Simulation summary

r²SCAN gives the (01-15) surface plane of La-Ir compound LaIr<sub>3</sub> (space group R-3m, no. 166) a vacuum work function of 3.79 eV.

r²SCAN predicts that the (0001) surface plane of palladium boride (Pd<sub>2</sub>B) (space group P-3m1, no. 164) has a vacuum work function of 4.69 eV.

r²SCAN predicts that the (331) surface plane of Li-Ir-In compound LiIrIn<sub>2</sub> (space group Fm-3m, no. 225) has a vacuum work function of 3.82 eV.

r²SCAN predicts that the (11-20) surface of Hf2Fe3Si (space group P63/mmc) has a vacuum work function of 4.11 eV.

r2SCAN+rVV10 predicts that the A15 Ta<sub>3</sub>Au(110) surface (space group Pm-3n, no. 223) has a vacuum work function of 4.54 eV.

r²SCAN gives the (310) surface plane of niobium aluminum nitride (Nb<sub>3</sub>Al<sub>2</sub>N) (space group P4<sub>1</sub>32, no. 213) a vacuum work function of 4.11 eV.

r²SCAN gives the (001) surface plane of sodium barium manganese arsenide (NaBaMn<sub>4</sub>As<sub>4</sub>) (space group P4/mmm, no. 123) a vacuum work function of 3.60 eV.

r²SCAN gives the (10-12) surface of Ti5Sn3 (space group P63/mcm) a vacuum work function of 4.28 eV.

r2SCAN+D4 gives the (11-20) surface of La3C2 (space group R-3m) a vacuum work function of 2.14 eV.

r²SCAN predicts that the tetragonal Nb<sub>5</sub>Ge<sub>3</sub>(102) surface has a vacuum work function of 4.14 eV.

r²SCAN gives the (101) surface plane of zirconium vanadium silicide (Zr<sub>2</sub>V<sub>3</sub>Si<sub>4</sub>) (space group Pnma, no. 62) a vacuum work function of 3.83 eV.

r²SCAN predicts that the (103) surface plane of lanthanum nickel silicide (LaNi<sub>2</sub>Si<sub>2</sub>) (space group I4/mmm, no. 139) (ISPIN = 1) has a vacuum work function of 3.61 eV.